{"compound": "Si (Fd-3m) with O on 1.56% of the Si sites (7.7×10²⁰ cm⁻³)", "system": "periodic array of neutral dopants, at the undoped r2SCAN lattice, site symmetry mm2, no spin-orbit coupling", "method": "TASK on r2SCAN geometries", "remark": "not checked against measurements", "energy of the lowest VBM-derived level in the doped crystal relative to the undoped VBM [eV]": -0.176, "Bloch spectral weight of the lowest level of the split VBM [%]": 51, "shift of the second-lowest VBM sublevel (doped − undoped) [eV]": 0.038, "spectral weight (SW) of the second lowest of the levels split from the top of the valence band [%]": 30, "doping-induced shift of the third-lowest level into which the valence band edge splits [eV]": 0.845, "third-lowest split VB-edge level spectral weight [%]": 10}
{"compound": "cubic SrTiO₃ (Pm-3m) doped with F on 2.08% of the O sites (1.0×10²¹ cm⁻³)", "system": "periodic array of neutral dopants, at the undoped r2SCAN lattice, no spin-orbit coupling", "method": "LAK on r2SCAN geometries", "remark": "not checked against measurements; forms that distort the whole host were lower", "energy of the lowest VBM-derived level in the doped crystal relative to the undoped VBM [eV]": -0.228, "Bloch spectral weight of the lowest level of the split VBM [%]": 15, "shift of the second-lowest VBM sublevel (doped − undoped) [eV]": -0.055, "spectral weight (SW) of the second lowest of the levels split from the top of the valence band [%]": 49, "doping-induced shift of the third-lowest level into which the valence band edge splits [eV]": 0.011, "third-lowest split VB-edge level spectral weight [%]": 33}
{"compound": "GaAs (F-43m) at 6.25% Ca occupancy of the Ga site (1.4×10²¹ Ca atoms per cm³)", "system": "periodic array of neutral dopants, at the undoped r2SCAN lattice, no spin-orbit coupling", "method": "TASK on r2SCAN geometries", "remark": "not checked against measurements", "energy of the lowest VBM-derived level in the doped crystal relative to the undoped VBM [eV]": -0.736, "Bloch spectral weight of the lowest level of the split VBM [%]": 8, "shift of the second-lowest VBM sublevel (doped − undoped) [eV]": 0.095, "spectral weight (SW) of the second lowest of the levels split from the top of the valence band [%]": 88}